Calculated properties

| compound | space group | system | theory | remark | E_form [eV] |
|---|---|---|---|---|---|
| rock-salt AgBr | Fm-3m | neutral Cu interstitial, 32-atom cell, Ag-rich | DFT (LDA) | doubtful: it includes the strain energy of another functional's geometry | 1.5 |